Computed values

Cl substituting for Co at the Σ5 (310)[001] symmetric tilt grain boundary in fluorite CoSi2, one solute atom per 0.89 nm² by RPBE (remark: not checked against measurements) → lowest segregation energy, referenced to a substitutional site in bulk CoSi2 (negative values favour segregation) -0.58 eV